Computed values

wurtzite aluminum nitride, zirconium–vacancy defect pair (Zr_Al–V_N), charge +1, spin 1/2, about Cs symmetry, nucleus: Al with 3 N at 1.86 to 1.90 Å, 3.04 Å from the atom with the most spin, mean of 2 alike; r2SCAN on HSE06 geometries; quadrupole coupling eQVzz/h of ²⁷Al 9.45 MHz; net spin on the atom (in its Voronoi cell) 0.049 electrons
α-aluminium oxide [R-3c], calcium replacing aluminum (Ca_Al), charge +1, spin 1, about C1 symmetry, nucleus: Al with 6 O at 1.80 to 2.12 Å, 2.12 Å from the atom with the most spin; PBEsol on HSE06 geometries; quadrupole coupling eQVzz/h of ²⁷Al -6.83 MHz; net spin on the atom (in its Voronoi cell) -0.002 electrons
ordered Hf0.5Zr0.5O2 [Pc], aluminum–hydrogen defect pair (Al_Zr–H_i), polar orthorhombic phase, Hf and Zr in alternate (001) planes, charge -1, spin 1/2, about C1 symmetry, nucleus: Al with 6 O at 1.88 to 2.04 Å, part of the defect, 3.91 Å from the atom with the most spin; HSE06 hybrid DFT (remark: this charge is never the stable one); quadrupole coupling eQVzz/h of ²⁷Al 3.18 MHz; field-gradient asymmetry η 0.60; net spin on the atom (in its Voronoi cell) 0.000 electrons